Simulation summary

According to optB88-vdW//rev-vdW-DF2, the reaction Ru(PhEt)(chd)* → Ru(chd)* + PhEt* on Ru(0001) precovered with 5.0 H per nm² (1.59 nm² cell, PhEt: ethylbenzene, chd: 1,3-cyclohexadiene) (remark: the same calculation in rev-vdW-DF2 missed its lab check on clean surfaces' barriers; the search may have missed a lower arrangement of the layer; the path may rise further; any barrier to entering the layer is left out; only an estimate, as no saddle converged) has an energy of the transition state relative to the gas-phase reactant of -0.83 eV.
At the RPBE//rev-vdW-DF2 level, the reaction Mo(C6H6)2* → Mo(cyclo[CCHCHCHCHCH])(C6H6)* + H* on Mo(110) precovered with 9.1 NH per nm² (1.75 nm² of surface per periodic cell) (remark: the barrier may be too high, as the path starts above the reactants' lowest state; the layer rearranges into a higher form than its reference, and a lower one may exist; any barrier to entering the layer is left out) shows an energy of the transition state relative to the gas-phase reactant of 1.75 eV.
According to RPBE//rev-vdW-DF2, Zn(C$_2$H$_5$)(acac)(ads) → Zn(C$_2$H$_5$)(ads) + acac(ads) on Rh(111) (acac: acetylacetonate) has an energy of the transition state relative to the gas-phase reactant of 0.17 eV.
According to optB88-vdW//rev-vdW-DF2, the reaction AlBr* → Al* + Br* on Al-terminated Al3Ta(110) (remark: the same calculation in rev-vdW-DF2 missed its lab check; the saddle is mainly another motion than the bond's breaking) has an energy of the transition state relative to the gas-phase reactant of -1.35 eV.
According to rev-vdW-DF2, the reaction Si3H8* → SiH3SiH2* + SiH3* on Si-terminated tetragonal MoSi2(112) precovered with 16.9 Si per nm² (1.24 nm² of surface per periodic cell) (remark: this method missed its lab check on clean surfaces' barriers; the layer has a lower arrangement that the search missed; the surface itself rearranges; counts from the reactant's rearranged layer) has an energy of the transition state relative to the gas-phase reactant of 0.11 eV and an energy of the transition state less that on the clean surface, both relative to the gas of 0.13 eV.